DFT results

W2RuCuAl4 (Pmm2), silicon atom occupying an aluminum lattice site (Si_Al) (next to 6 Al, 2 Cu and 4 W), 1 out of 16 / HISS (remark: doubtful: the cells may differ in a second way, such as a distortion that only some of them made, so their differences needn't come from the stated change) / density of states within about 0.4 eV of the Fermi level: 0.269 states/eV per atom
Ta5V2C7 (R-3m), phosphorus atom occupying a carbon lattice site (P_C) (site 4 of 4), with 4.76% phosphorus / BEEF-vdW / density of states within about 0.4 eV of the Fermi level: 0.393 states/eV per atom
Ca2In8Sn (Cmmm), strontium atom occupying a calcium lattice site (Sr_Ca), 1 out of 6 / GGA-PBEsol / density of states within about 0.4 eV of the Fermi level: 0.493 states/eV per atom
ZrTa4Nb3N8 (P3m1), C substituting for N (site 7 of 8), 4.17% C / GGA-PBEsol / density of states within about 0.4 eV of the Fermi level: 0.275 states/eV per atom
La3V2N6 (I4/mmm) / r2SCAN meta-GGA / density of states within about 0.4 eV of the Fermi level: 0.235 states/eV per atom
C15 TiCo2 (Fd-3m), Pb substituting for Co, 1 in 16 / HSE06 hybrid DFT (remark: doubtful: the cells may be in different spin or electronic states, so their differences needn't come from the stated change) / density of states within about 0.4 eV of the Fermi level: 0.472 states/eV per atom
V5RuSi2 (P-4m2) / HSE06 hybrid DFT / density of states within about 0.4 eV of the Fermi level: 0.380 states/eV per atom
Al2C (P-3m1), Pb substituting for Al, 1 in 18 / HISS / density of states within about 0.4 eV of the Fermi level: 0.083 states/eV per atom
Cr (Pm-3n) / HSE06 hybrid DFT / density of states within about 0.4 eV of the Fermi level: 0.403 states/eV per atom
RhNiAuIn (F-43m), neutral gold-on-nickel antisite (Au_Ni), supercell of 32 atoms / MGGAC / density of states within about 0.4 eV of the Fermi level: 0.474 states/eV per atom
TiMo2TaSi4 (Pmm2) / HSE06 hybrid DFT / density of states within about 0.4 eV of the Fermi level: 0.353 states/eV per atom
Ag5Al6 (C2/m) / DFT-LDA / density of states within about 0.4 eV of the Fermi level: 0.299 states/eV per atom